Calculations on BaCu4S3 (Cmcm) with HSE06 yield a calculated band gap of 0.88 eV.

Calculations on sodium niobium tungsten boride (NaNbWB6) (R3m, no. 160) with r2SCAN yield a resistivity at 300 K of a square wire 8 nm wide in r2SCAN of 46.6 μΩ cm.